DFT results

Task: estimate the r²SCAN shifted to the HSE06 gap result for TlPrMo₂O₈ (thallium praseodymium molybdenum oxide) (space group Pbcn, orthorhombic) (remark: 4f levels left out).
Answer: optical absorption edge at 1 μm⁻¹ (direct transitions only) 4.57 eV, theoretical absorption onset relative to the band gap 0.21 eV, optical absorption edge at 10 μm⁻¹ (direct transitions only) 4.65 eV, α_dir(589 nm) 0.00 per μm and theoretical maximum power conversion efficiency of a 0.5 μm thick solar cell from direct absorption 0.0 %

Q: What does r²SCAN+rVV10 shifted to the HSE06 gap give for C₁₂H₂₂CaO₁₄ (space group C2, monoclinic)?
A: The optical absorption edge at 1 μm⁻¹ (direct transitions only) is 6.76 eV, the theoretical absorption onset relative to the band gap is 0.15 eV, the optical absorption edge at 10 μm⁻¹ (direct transitions only) is 7.67 eV, the α_dir(589 nm) is 0.00 per μm and the theoretical maximum power conversion efficiency of a 0.5 μm thick solar cell from direct absorption is 0.0 %.

Task: estimate the r²SCAN+rVV10 shifted to the HSE06 gap result for SrYInBr₆ (strontium yttrium indium bromide) (space group P3̄1c, trigonal).
Answer: optical absorption edge at 1 μm⁻¹ (direct transitions only) 4.03 eV, theoretical absorption onset relative to the band gap 0.25 eV, optical absorption edge at 10 μm⁻¹ (direct transitions only) 4.23 eV, α_dir(589 nm) 0.00 per μm and theoretical maximum power conversion efficiency of a 0.5 μm thick solar cell from direct absorption 0.0 %

Q: What does r²SCAN+U shifted to the HSE06 gap give for škáchaite (C₂CaCoO₆)?
A: The optical absorption edge at 1 μm⁻¹ (direct transitions only) is 5.39 eV, the theoretical absorption onset relative to the band gap is 0.71 eV, the optical absorption edge at 10 μm⁻¹ (direct transitions only) is 6.77 eV, the α_dir(589 nm) is 0.00 per μm and the theoretical maximum power conversion efficiency of a 0.5 μm thick solar cell from direct absorption is 0.0 %.

Task: estimate the r²SCAN+rVV10 shifted to the HSE06 gap result for Rb2InP2S7 (space group C2/m).
Answer: optical absorption edge at 1 μm⁻¹ (direct transitions only) 3.24 eV, theoretical absorption onset relative to the band gap 0.29 eV, optical absorption edge at 10 μm⁻¹ (direct transitions only) 4.14 eV, α_dir(589 nm) 0.00 per μm and theoretical maximum power conversion efficiency of a 0.5 μm thick solar cell from direct absorption 2.4 %

Q: What does r²SCAN shifted to the HSE06 gap give for LiBa₃TaO₆ (lithium barium tantalum oxide) (space group R3̄c, rhombohedral)?
A: The optical absorption edge at 1 μm⁻¹ (direct transitions only) is 5.03 eV, the theoretical absorption onset relative to the band gap is 0.17 eV, the optical absorption edge at 10 μm⁻¹ (direct transitions only) is 5.57 eV, the α_dir(589 nm) is 0.00 per μm and the theoretical maximum power conversion efficiency of a 0.5 μm thick solar cell from direct absorption is 0.0 %.

Q: What does r²SCAN+U shifted to the HSE06 gap give for KUBr₅ (potassium uranium bromide) (space group C2/c, monoclinic)?
A: The optical absorption edge at 1 μm⁻¹ (direct transitions only) is 3.76 eV, the theoretical absorption onset relative to the band gap is 0.54 eV, the optical absorption edge at 10 μm⁻¹ (direct transitions only) is 4.07 eV, the α_dir(589 nm) is 0.00 per μm and the theoretical maximum power conversion efficiency of a 0.5 μm thick solar cell from direct absorption is 0.6 %.

Q: What does r²SCAN shifted to the HSE06 gap give for RbMgRhF₆ (rubidium magnesium rhodium fluoride) (space group Imma, orthorhombic)?
A: The optical absorption edge at 1 μm⁻¹ (direct transitions only) is 3.97 eV, the theoretical absorption onset relative to the band gap is 0.23 eV, the optical absorption edge at 10 μm⁻¹ (direct transitions only) is 4.37 eV, the α_dir(589 nm) is 0.00 per μm and the theoretical maximum power conversion efficiency of a 0.5 μm thick solar cell from direct absorption is 0.0 %.